Computed values

Within r2SCAN, Hf1 N6 Ta5 (P6̄m2) is found to have a theoretical density of 15.05 g cm⁻³, a mean distance to the closest neighbouring atom of 2.205 Å, a unit cell dimension a of 2.973 Å, a unit-cell edge length c of 16.83 Å and an average distance from the Ta site to its 6 nearest neighbors of 2.209 Å.

Bi3 La4 Pt4 Sb1 (Imm2) was studied in HSE06, where its E_f equals -1.21 eV/atom.

Within OFR2, Bi2 Cr3 (R3̄m) is found to have an atomic volume of 18.1 Å3/atom.

As2 C2 Hf1 Ta3 (P3m1) was studied in r2SCAN, where its E_f equals -0.83 eV/atom.

Within PBEsol, As1 Au1 (Imma) is found to have a theoretical density of 11.44 g cm⁻³, a mean distance to the closest neighbouring atom of 2.521 Å, a unit cell dimension a of 3.634 Å, a lattice parameter b of 10.26 Å and an average distance from the As site to its 4 nearest neighbors of 2.521 Å.

Within r2SCAN+SOC, Ir1 O3 (R3̄c) is found to have a density of electronic states g(E) within roughly 0.4 eV on either side of the Fermi level of 0.507 states/eV per atom.

As1 Co4 Ge3 La2 (Amm2) was studied in MACE-MPA-0 (machine-learned potential), where its bulk elastic modulus equals 108 GPa.

Hf1 O4 Zn2 (C2/m) was studied in PBEsol+U, where its atomic volume equals 12.4 Å3/atom.